DFT results

r2SCAN gives grain-boundary diffusion of Cu in the fcc Ir Σ5 (001) twist boundary (remark: this method missed its lab check) an energy barrier for migration along [310] of the pair formed by Cu on an Ir site and an Ir vacancy of 1.09 eV, an energy barrier for migration along [-130] of the pair formed by Cu on an Ir site and an Ir vacancy of 1.11 eV, a diffusion barrier of the Cu interstitial or interstitialcy along [310] of 1.23 eV and a diffusion barrier of the Cu interstitial or interstitialcy along [-130] of 1.23 eV.